Calculated properties

Within r2SCAN meta-GGA, GeP3 (space group R-3m) is found to have a magnetization M of 0.00 Bohr magnetons per atom.
Within r2SCAN, for the best-conducting or the mean polarisation, Sc2TcAu (space group Fm-3m) (wavelength: 633, thickness: 10) is found to have an E_pl of the lowest plasmon mode (best-conducting or average polarization) of 7.71 eV.
MgZnB2O5 (space group P-1) was studied in r2SCAN meta-GGA, where its computed energy band gap equals 4.98 eV.
WTeO5 (space group P21) (gap: HSE06, wavelength: 589, thickness: 500) was studied in an independent-particle absorption spectrum (r2SCAN+rVV10, shifted to HSE06's gap), where its Abbe number equals 17.9.
Within an independent-particle absorption spectrum (r2SCAN, shifted to HSE06's gap), ordered GeTe0.5Se0.5 (space group Cm) is found to have a threshold energy hν for an absorption coefficient of 1 per micron of 0.96 eV, a high-frequency dielectric constant ε_∞ in the independent-particle approximation of 28.73, a variation of the optical absorption onset with polarisation of 0.17 eV and a computed absorption onset offset E_onset − E_g of 0.06 eV.
Within HSE06 hybrid DFT, sodium azide (space group C2/m) is found to have a cell volume per atom of 14.8 Å³ per atom.
Within r2SCAN+rVV10, Hg2Sb3Cl (space group C2/c) is found to have a low-frequency dielectric constant of 20.4.
Within r2SCAN meta-GGA, northupite (Na3Mg(CO3)2Cl) is found to have a pressure dependence of the mean index of refraction d⟨n⟩/dP of 4.11 10⁻³ per GPa, a max. stress optical coefficient (SOC) of 4.06 per TPa, a highest AO figure of merit for longitudinal acoustic waves of 0.70 10⁻¹⁵ s³/kg and a highest value of the Brillouin figure n⁷p²/(ρv) of 40.4 10⁻⁹ m² s/kg.